First-principles data

SiC (carborundum) (space group No. 216), N_Si at the (110) APB, after a lateral shift from the ideal structure, charge state +1 / DFT-r2SCAN / d_NN(N), site closest to fault plane 1.641 angstrom / d_NN(N) far from the fault 1.69 angstrom
Si (space group Fd-3m), interstitial N at the perfect 60° dislocation, Burgers vector 1/2⟨110⟩, line along ⟨110⟩, glide plane (111), core structure: glide set, with a 5/7 ring and its core atoms paired along the line, one defect per 15.4 Å of line / DFT-r2SCAN / nearest-neighbor distance of N in bulk, q = 0 1.72 angstrom / Löwdin charge of N in the bulk, charge state 0 -0.94 e / Hirshfeld μ(N), bulk site, charge state 0 0.04 μ_B / relaxation volume Ω_rel in the bulk for charge state 0 4.6 Å3
W (wolfram) (space group No. 229), N_i at the pure screw dislocation, b = (1/2)⟨111⟩,, b = 1/2⟨111⟩, ξ ∥ ⟨111⟩, defect repeated periodically every 8.2 Å along the line / DFT-PBEsol / bulk value of the shortest N bond length 1.92 angstrom / Löwdin partial charge of N in bulk material -0.62 e